| Formula | Space group | Theory | Bulk modulus B0 [GPa] |
|---|---|---|---|
| WNiBe | Ama2 | DFT-r2SCAN | 260 |